Computed values

crystal; system; functional; remark; result
Ta(NtBu)(NEt2)3 adsorbed on bare MgO(100); coverage 0.57 per nm², intact; RPBE-D3//r2SCAN+rVV10; not checked against measurements; adsorption energy, defined as E(adsorbate/surface) − E(surface) − E(free adsorbate) -1.59 eV
single Pt atom on Se-deficient freestanding monolayer 1H-WSe2, two neighbouring Se atoms removed from the top surface; -; r2SCAN+rVV10; "this method missed its lab check; the path crosses beside the opening"; "energy of the transition state for crossing the sheet, with the free atom as zero -1.74 eV; transition-state energy for passing through the sheet, relative to bulk Pt 4.37 eV; energy relative to an adatom on the pristine sheet at the transition state for passing through 0.95 eV"
a-Ga2O3; "O atom (bonded to 3 Ga; 3.29 Å from the defect) at interstitial H (charge +1; as a hydroxyl; nearest metals Ga at 2.5 Å, Ga at 2.6 Å, Ga at 2.6 Å, Ga at 3.2 Å and Ga at 3.3 Å)"; r²SCAN; "not checked against measurements; a learned potential made the glass; without the cell's charged background, about 0.2 eV higher per unit of positive charge; with the core hole its sign may differ"; "initial-state O 1s core-level shift (CLS) from the mean O binding energy in the defect-free film -0.08 eV; initial-state contribution to the O 1s binding energy shift, referenced to the same atom with no defect present 0.03 eV"
clean (0001) facet of Ru; "tetrakis(dimethylamido)hafnium adsorbed on a full inhibitor layer of bis(dimethylamino)dimethylsilane (bound by SiMe2(NMe2)2 → SiC6H17N2* + ½ H2; 1.9 per nm²), A = 1.57 nm², P = 10 Pa"; transition-state theory on optB88-vdW//r2SCAN+rVV10; "not checked against measurements; with estimated vibrations"; log10 of the equilibrium fractional coverage by the intact molecule at 250 °C, ignoring reactions -7.6
polar dissociation of an isolated AsHI molecule to AsI⁺ and H⁻ by electron impact; -; ωB97M-V//ωB97X-D3(BJ); not checked against measurements; 0 K thermochemical limit for the reaction 10.42 eV
CH3C(CH3)NH(a) → CH3C(CH3)N(a) + H(a) on the W(110) facet; -; rev-vdW-DF2; this method missed its lab check; "reaction barrier measured from the adsorbed reactant 0.61 eV; energy of the activated complex relative to the reactant in the gas phase -1.67 eV"
bare NiAl(110) surface; "reaction Hf(NMe2)4 → C8H23HfN4* + H* (by C-H scission; Hf(NMe2)4 = tetrakis(dimethylamido)hafnium) at a full inhibitor layer of aniline (bound by aniline → C6H6N* + ½ H2; 4.3 per nm²), less one molecule per cell,, A = 0.92 nm², P = 10 Pa"; transition-state theory on optB88-vdW//r2SCAN+rVV10; "not checked against measurements; a product has no bond to the surface, and might desorb; assumes that the H is carried off; crowded by its periodic images; with estimated vibrations"; "log10(net TOF / s⁻¹) at 150 °C, without competing reactions -11.3; log10(net TOF / s⁻¹) at 250 °C, without competing reactions -10.4; log10(net TOF / s⁻¹) at 350 °C, without competing reactions -9.8"
amorphous In-Ga-Zn oxide (In:Ga:Zn = 4:1:1); "O atom (bonded to 3 In and 1 Zn; 2.64 Å from the defect) at interstitial H (charge -1; as H on metal; nearest metals Zn at 1.7 Å, In at 2.3 Å, In at 2.4 Å, In at 2.5 Å and In at 3.0 Å)"; LAK on r2SCAN geometries; "such values missed their lab check; a learned potential made the glass; usually not the lowest form at this charge; includes a lasting rearrangement of the glass"; ¹⁷O QCC (C_Q) 3.24 MHz
one Fe atom on free-standing monolayer 1H-MoTe2 with O in place of one Te of the upper face; -; HSE06+rVV10 on r2SCAN+rVV10 geometries; "not checked against measurements; a trap on the path costs more to leave; from below, a trap on the path costs more to leave; assumes that the spin changes freely"; "crossing barrier from the upper face to the lower face, with the landed adatom as initial state 1.25 eV; out-of-plane diffusion barrier across the sheet from the bottom side, from the landing site 0.87 eV"
e + RuH2F2 → H + RuHF2+ + 2e (dissociative ionization, gas phase); -; r2SCAN-D4//ωB97X-D3(BJ); not checked against measurements; 0 K thermochemical limit for the reaction 12.84 eV
non-crystalline In–Ga–Zn oxide with [In]:[Ga]:[Zn] = 3:1:2; Ga atom (bonded to 4 O at 1.82 to 1.87 Å), pristine structure from quench run 3; r2SCAN with semicore states; "such values missed their lab check; a learned potential made the glass"; NQCC C_Q for Ga-71 15.4 MHz
polar orthorhombic zirconia; vanadium substitutional on zirconium; r2SCAN with HSE06 band edges; "less sure for a partly filled d or f shell; the host's gap may be too narrow; this method missed its lab check"; "transition level ε(+1/0) measured from the VBM 2.24 eV; transition level ε(+1/0) measured down from the CBM 3.26 eV; transition level ε(0/-1) measured from the VBM 2.79 eV; transition level ε(0/-1) measured down from the CBM 2.71 eV; transition level ε(-1/-2) measured from the VBM 4.38 eV; transition level ε(-1/-2) measured down from the CBM 1.12 eV"
amorphous HfO2 with 6.7 OH per nm²; ethanol adsorbed, 1.19 nm² cell; rev-vdW-DF2//r2SCAN+rVV10; "not checked against measurements; one patch of a glass that a learned potential made"; adsorption energy of the intact molecule, negative when bound -1.04 eV
non-crystalline In–Ga–Zn oxide with [In]:[Ga]:[Zn] = 1:3:2; "Ga atom (bonded to 4 O; 3.08 Å from the defect) at an O vacancy holding one H (charge -1; as H on metal; the missing O was bonded to 2 Ga and 1 Zn; nearest metals Zn at 1.9 Å, Ga at 2.0 Å, Ga at 2.7 Å, Ga at 3.2 Å and In at 3.4 Å)"; r²SCAN; "not checked against measurements; a learned potential made the glass; metals trap two of the electrons, and in HSE06 such forms are almost never as stable as charge +1; without the cell's charged background, about 0.2 eV higher per unit of positive charge; with the core hole its sign may differ"; "initial-state Ga 1s core-level shift (CLS) from the mean Ga binding energy in the defect-free film -0.05 eV; initial-state contribution to the Ga 1s binding energy shift, referenced to the same atom with no defect present 0.04 eV"
non-crystalline In–Ga–Zn oxide with [In]:[Ga]:[Zn] = 10:1:1; "O atom (of a hydroxyl; neighbours Zn at 2.12 Å (which has 4 O), In at 2.19 Å (5 O), In at 2.20 Å (6 O); H at 0.982 Å; 0.98 Å from the defect) at interstitial H (charge +1; as a hydroxyl; nearest metals In at 2.5 Å, In at 2.6 Å, Zn at 2.8 Å, In at 3.1 Å and Ga at 3.3 Å)"; r²SCAN; "such values missed their lab check; a learned potential made the glass"; "¹⁷O QCC (C_Q) -5.61 MHz; quadrupolar asymmetry 0.49"
gaseous Al(N(CH3)2)3; 10 Pa diluted in 100 Pa N2; unimolecular rate theory on ωB97M(2)//PBE0-D3(BJ); "the same calculation in ωB97M-V missed its lab check on main-group rates; the vapour is mostly oligomers, which may decompose faster; faster routes may be missing"; "log10 of the total one-step unimolecular decomposition rate by way of monomers in s⁻¹ (100 °C) -19.0; log10 of the total one-step unimolecular decomposition rate by way of monomers in s⁻¹ (200 °C) -10.5; log10 of the total one-step unimolecular decomposition rate by way of monomers in s⁻¹ (300 °C) -5.0; log10 of the total one-step unimolecular decomposition rate by way of monomers in s⁻¹ (400 °C) -1.2; temperature at which the total one-step unimolecular decomposition rate by way of monomers reaches 0.01 s⁻¹ 375 °C"